TPSS gives a 2D form of 1T-tin diselenide (4-layer slab) a VBM depth below vacuum of 5.93 eV.

r2SCAN meta-GGA gives Ge3MgO6Sn2 [Pmm2, No. 25] an electron effective mass of 0.53 m_0.

PBE+D3(BJ) predicts that a 2D form of BiSb3SeTe5 [Cm, No. 8] (2-layer slab) has a CBM depth below vacuum of 4.40 eV.

DFT (PBEsol) predicts that a substitutional bismuth impurity at the germanium site in CdCuGe [Ima2, No. 46] (substituted fraction x = 1/8) has a substitutional energy of 0.22 eV.

revPBE predicts that N substituting for O (next to 1 Mg and 4 Zn) in Mg2ZnO3 [P-3m1] (16.7% N) (remark: doubtful: the moment doesn't fit the electron count, so bands are partly filled on this k-mesh) has a net spin magnetisation per cell of 0.744 μB and a maximum local spin moment of 0.412 μB.

BLYP predicts that a substitutional vanadium impurity at the hafnium site (next to 1 C and 2 N) in CHf4N [Cmmm, No. 65] (6.25% V-doped) has an electronic DOS in a window of about ±0.4 eV centered on the Fermi energy of 0.520 states/eV per atom.

DFT (PBEsol) predicts that a substitutional selenium impurity at the nitrogen site in sodium nitrite [Imm2, No. 44] (substituted fraction x = 1/8) has a unit-cell parameter a of 3.513 Å, a lattice parameter b of 5.480 Å, a lattice constant c of 5.666 Å, an average distance from the dopant site to its 2 nearest neighbors of 1.699 Å and a change in cell volume per atom of 2.816 %.

DFT (PBE) predicts that B2NbTi [Pmn21, No. 31] has a unit-cell parameter a of 3.092 Å, a lattice parameter b of 6.150 Å, a lattice constant c of 4.666 Å, a ρ_calc of 6.078 g/cm^3, an average nearest-neighbor distance of 2.103 Å and a minimum atomic pair distance r_min of 1.824 Å.

DFT (PBEsol) predicts that the As4BVZn2(1 0 0) surface [I-4, No. 82] (13.4-Å-thick slab) has a surface formation energy of 0.97 J/m².

DFT (PBE) predicts that Ag2CoCu [P4mm, No. 99] has a magnetic moment of 0.41 μB per atom.

vdW-DF-cx gives a 2D form of SnTaTe4 [P2/m, No. 10] (number of layers: 1) (remark: doubtful: it includes the strain energy of another functional's geometry) a formation energy per atom of -0.08 eV atom⁻¹.

rev-vdW-DF2 predicts that a sheet of As [Cmce] (2 layers) has a CBM depth below vacuum of 4.32 eV.

DFT (PBE) predicts that a substitutional indium impurity at the silicon site in alpha-dicobalt silicide (substituted fraction x = 1/8) has an electronic DOS in a window of about ±0.4 eV centered on the Fermi energy of 1.036 states/eV per atom, a spin polarization near the Fermi level of -18.27 %, a net spin magnetisation per cell of 6.954 μB and a maximum local spin moment of 0.706 μB.

DFT (PBE) predicts that Hf4N3 [I4/mmm, No. 139] has an electronic DOS in a window of about ±0.4 eV centered on the Fermi energy of 0.450 states/eV per atom.

HSE06@PBE predicts that the Al2LiNaO4(0 1 0) surface [C2/m, No. 12] (7.1-Å-thick slab) has a VBM depth below vacuum of 6.61 eV.

DFT (PBE) predicts that the C6Ti5V(0 1 0) surface [C2/m, No. 12] (9.0-Å-thick slab) (remark: doubtful: it includes the strain energy of another functional's geometry) has a surface formation energy of 3.67 J/m².

DFT (PBEsol) gives the Mg3O4Zn(0 1 0) surface [C2/m, No. 12] (7.5-Å-thick slab) a surface formation energy of 2.13 J/m².

SCAN gives a substitutional indium impurity at the germanium site in GeSi7 [Amm2, No. 38] (substituted fraction x = 1/4) (remark: doubtful: it includes the strain energy of another functional's geometry) a substitutional energy of 1.31 eV.

PBE+D3(BJ) gives ZrSnSe4 [P2/m] a cell volume per atom of 25.2 Å³/atom.

DFT (PBE) predicts that a neutral Ge vacancy in ilmenite-type ZnGeO3 [R-3] (40-atom cell, from the pure elements) has an E_f of 9.79 eV.

PET-MAD-S 1.6 (machine-learned potential) predicts that As2Cu2Sr [I4/mmm, No. 139] has a cell volume per atom of 18.9 Å³/atom.

PBE+D3(BJ) gives a substitutional antimony impurity at the selenium site in Bi2SeTe2 [R-3m, No. 166] (ε_biaxial = -1%, strain plane (0001) in the ordered-cell basis, Sb doping level 14.3%) a computed highest occupied to lowest unoccupied eigenvalue gap of 0.000 eV.

PBEsol+D3(BJ) gives the (10-10) surface of Ca3Ag3P2As [P-62m] (18.1 Å film) a CBM depth below vacuum of 2.39 eV.

DFT (PBEsol) gives the cadmium silicon arsenide(11-20) surface [R3m, No. 160] (8.2-Å-thick slab) a surface formation energy of 0.30 J/m².